compound; system; theory; remark; Al 2p3/2 CLS relative to the substrate component [eV]; Al 2p3/2 core-level shift excluding final-state screening, relative to the same line of the substrate [eV]; ΔBE_final(Al 2p3/2) vs. substrate peak [eV]
amorphous Al2O3 surface at a coverage of 7.2 OH per nm²; "surface Al atom (bonded to 4 O, and to O of the adsorbate; 2.4 Å below the adsorbate-free surface's top heavy atom) beside reacted atomic O (turned into HO2 (with OH from the slab, on Al)), θ = 0.90 nm⁻²"; r2SCAN ΔSCF on r2SCAN+rVV10 geometries; "one small patch, and a learned potential made the glass; the surface is metastable, as it has a lower form; other products may be lower"; 0.66; 0.47; 0.19